Computed values

DFT (r2SCAN) gives CuCo5Te8 (space group F-43m) a formation energy of -0.13 eV per atom.
r²SCAN+rVV10 predicts that the CsC₄(0 1 0) surface (space group Pmma) (alternative slab cut) has a surface energy of 0.60 J/m².
r²SCAN+rVV10 predicts that PtCu₂Zn (space group P4/mmm) has a shear modulus of 76 GPa and a Young's modulus of 202 GPa.
DFT (r2SCAN) gives PrSmPt (space group Pnma) (remark: 4f moments left out) a magnetic moment of 0.00 μB per atom.
r²SCAN+rVV10 predicts that Cu₃VTe₂S₂ (space group Cmm2) has a bulk modulus of 44 GPa.
r²SCAN+U gives Ca₂₇Mn₄SnO₃₂ (space group Cmmm) a density of 3.71 g/cm³ and an energy above competing phases of 44 meV/atom.
DFT (r2SCAN) gives W₂Re₅Fe₆ (space group R-3m) a bulk modulus of 238 GPa.
DFT (r2SCAN) gives the Ti₃N₂S(20-21) surface (space group P6₃/mmc) a surface energy of 1.54 J/m².
DFT (r2SCAN) predicts that the DyCo₂B₂(1 0 5) surface (space group I4/mmm) (spin-paired calculation) has a surface energy of 2.32 J/m².
r²SCAN+rVV10 gives the (210) surface of Os2HfSn (space group Fm-3m) a surface energy of 3.00 J/m².
rev-vdW-DF2 predicts that Mo₃Te₃S (space group R-3) has a density of 6.97 g/cm³, an energy above competing phases of 40 meV/atom and a states at Fermi level of 0.78 per eV per atom.
DFT (r2SCAN) gives KHf₂S₄ (space group P2₁/m) a surface energy of the lowest termination of the easiest face of 0.20 J/m².
r²SCAN+rVV10 predicts that the RhGeRuTe₃(1 0 0) surface (space group P2₁) has a surface energy of 0.96 J/m².
r²SCAN+rVV10 gives GaAlN₂ (space group Pmc2₁) a formation energy of -1.19 eV per atom.
PBEsol, at the ground state's structure gives La2ZrO5 (space group Pnma) an estimated depth of Ce³⁺'s 5d level below the conduction band of 0.47 eV.
RPBE predicts that the Ni₂VPb(0 0 1) surface (space group P4/nmm) (slab: large) has an adsorption energy of H by RPBE of -0.20 eV, an adsorption energy of OH by RPBE of 0.78 eV and an adsorption energy of H less that of OH by RPBE of -0.98 eV.